Simulation summary

amorphous InGaZnO4 (cooled at 3 K/ps), Zn atom (bonded to 4 O; 3.05 Å from the defect) at interstitial H (charge +1; as a hydroxyl; nearest metals Zn at 2.3 Å, In at 2.7 Å, In at 2.7 Å, In at 2.8 Å and Zn at 3.0 Å); r²SCAN (remark: such values missed their lab check; a learned potential made the glass); C_Q(⁶⁷Zn) 28.4 MHz; electric-field-gradient (EFG) asymmetry η 0.41